DFT results

* adsorbate-free Cu(111), Ru atom (bonded to 4 O, and to Cu of the surface) of intact adsorbed RuO4, coverage 1.14 per nm²: RPBE ΔSCF on r²SCAN+rVV10 geometries (remark: not checked against measurements; less sure for a transition metal in a compound) ΔE$_{B}$(Ru 3d5/2) relative to Ru bound to 4 O in RuO$_{4}$(g), with the adsorbate-free work function φ added to the Fermi-referenced E$_{B}$ -8.84 eV
* InAl7N8 in Cm, Ir on Al's site, an ordered alloy, on the 4b site with 4 N neighbours at a mean 1.90 Å: DD-RSH-CAM distance between Ir and its nearest neighbor N in the +2 charge state 1.91 Å, displacement of Ir from the lattice site in charge state +2 0.12 Å, distance between Ir and its nearest neighbor N in the +1 charge state 1.97 Å, displacement of Ir from the lattice site in charge state +1 0.09 Å, distance between Ir and its nearest neighbor N in the 0 charge state 2.01 Å, displacement of Ir from the lattice site in charge state 0 0.06 Å
* gas-phase ion-pair formation e⁻ + SnCl2(OEt) → SnCl(OEt)⁺ + Cl⁻ + e⁻: PBE0-D3(BJ)//ωB97X-D3(BJ) (remark: not checked against measurements) thermodynamic threshold (T = 0 K) 7.41 eV
* hydroxylated m-HfO$_{2}$($\bar{1}$11) with 2.3 terminal and 2.3 bridging OH groups per nm², reaction O-H* + Zr(NMe2)4 → O-Zr(NMe2)3* + HNMe2 (first ligand exchange), 1.31 nm² cell: r²SCAN+rVV10 (remark: this method missed its lab check on barriers; includes a rearrangement after desorption) maximum uphill energy along the full pathway through desorption, from any state to any later one 0.04 eV
* rutile (O$_{2}$Ti), point defect Sr$_{\mathrm{Ti}}$, in the growth that favours it most, with chemical potentials relative to the elements of -6.2 eV for Sr and -7.76 eV for Ti: r²SCAN with HSE06 band edges + a polaron self-interaction correction (remark: not converged with the cell's size; not checked against measurements) defect formation energy at the valence band maximum (q = -1) 6.48 eV
* α-quartz SiO2 in P3221, Hf on Si's site next to interstitial O, charge -1, spin 1/2, about C1 symmetry, nucleus: Hf with 5 O at 1.94 to 2.05 Å, part of the defect, 2.04 Å from the atom with the most spin: DD-PBE0 on HSE06 geometries (remark: the isotropic part lacks core polarization) ¹⁷⁷Hf isotropic hyperfine parameter a$_{iso}$ -48.0 MHz, ¹⁷⁷Hf dipolar HFC A$_{dip}$ (A∥ = A$_{iso}$ + 2A_dip) 0.81 MHz
* AlTi in P4/mmm, free-standing wire, 0.6 nm across and running along [110],, indices of the four-atom cell, 5 atoms per repeat, as Al3Ti2: PBEsol on rescaled r²SCAN geometries (remark: this method missed its lab check on elements' work functions) work function 4.15 eV
* wurtzite-type AlN with indium substituted on 8.33% of the cation sites, (0001) film at -2% biaxial strain, one quasi-random Al44In4N48 cell, uniform polarization reversal through the layered hexagonal structure: PBEsol (remark: not checked against measurements) energy barrier for polarization reversal 602.1 meV per formula unit, energy of the switched state relative to the initial state, with the dopant sites unchanged 0.0 meV per formula unit, switched charge density along c divided by two (P$_{s}$) 141.5 μC cm⁻²
* clean tungsten (110) surface, (cyclopentadienyl)tris(dimethylamido)hafnium adsorbed, 1.13 nm² cell, gas at 10 Pa: transition-state theory on rev-vdW-DF2//r²SCAN+rVV10 (remark: this method missed its lab check on desorption; crowded by its periodic images; the adsorbed molecule has a nearly broken bond) log10 of the equilibrium fractional coverage by the intact molecule at 250 °C, ignoring reactions 0.0
* substitutional nitrogen impurity (N_O) in amorphous InGaZnO$_{4}$, at an O site originally bonded to Zn at 1.91 Å, In at 2.09 Å, In at 2.18 Å, In at 2.27 Å: r2SCAN (remark: a learned potential made the glass; not checked against measurements, and a related check on crystals missed; a single hole may be bound too weakly; one site in one model; the holes would rather be in the valence band) defect correlation energy U_eff 0.85 eV
* a-Si$_{3}$N$_{4}$ slab terminated by NH$_{2}$ (4.3 nm⁻²) and NH (4.3 nm⁻²), reaction N-H* + ZrCl4 → N-ZrCl3* + HCl, 1.16 nm² cell: optB88-vdW//r²SCAN+rVV10 (remark: not checked against measurements; its edge-sharing tetrahedra may be unusually reactive; one patch of a glass that a learned potential made; the slab has a lower form) ΔE$_{rxn}$ (separated reactants → adsorbed products) -0.95 eV, reaction energy including product desorption, relative to the separated reactants -0.48 eV, energy cost of desorbing the volatile by-product 0.47 eV
* bare Mo(110) substrate, ordered monolayer of the amine C12H27N (R-NH2 → RNH2*, R = dodecyl), 4.77 molecules per nm², 1 per cell: rev-vdW-DF2 number of gauche defects in the chains 0 per cell, average number of bonds anchoring the adsorbate to the surface 1 per molecule, adsorbate–substrate bond distance r(N–Mo) 2.34 Å
* the Σ85 (920)[001] symmetric tilt grain boundary in fcc Rh: r²SCAN + Landauer transport (remark: this method missed its lab check; may not be converged) resistance–area product (RA) 0.369 fΩ m², mean reflection coefficient for electrons 46.6 %, Landauer conductance per unit cross-sectional area 1.263 ×10¹⁵ S/m²
* adlayer of dmap on Al/Ni-terminated NiAl(110), 0.94 nm² cell, dmap: 1-dimethylamino-2-propoxide: r²SCAN+rVV10//rev-vdW-DF2 (remark: not checked against measurements) mean energy of formation per adspecies at a surface density of 1.1 nm⁻², relative to CH$_{4}$, H$_{2}$O, NH$_{3}$ and H$_{2}$ gases 3.40 eV, mean energy of formation per adspecies at a surface density of 2.1 nm⁻², relative to CH$_{4}$, H$_{2}$O, NH$_{3}$ and H$_{2}$ gases 3.75 eV, mean energy of formation per adspecies at a surface density of 3.2 nm⁻², relative to CH$_{4}$, H$_{2}$O, NH$_{3}$ and H$_{2}$ gases 3.98 eV, mean energy of formation per adspecies at a surface density of 4.3 nm⁻², relative to CH$_{4}$, H$_{2}$O, NH$_{3}$ and H$_{2}$ gases 4.17 eV
* ZrO$_{2}$:Ba (Pca2₁, 3.12% cation-site substitution, 1.56% of O sites vacant for charge balance), (111) film at +3% biaxial strain, one quasi-random Zr31BaO63 cell, lowest unconstrained path found for polarization reversal in 32 formula units: HSE06 on r²SCAN+rVV10 geometries (remark: not checked against measurements) energy barrier for polarization reversal 12.3 meV per formula unit
* gaseous Ta(SH), name: (sulfanyl)tantalum: ωB97M-V//ωB97X-D3(BJ) (remark: a ground state's spin is unsure) multiplicity of the most stable spin state 3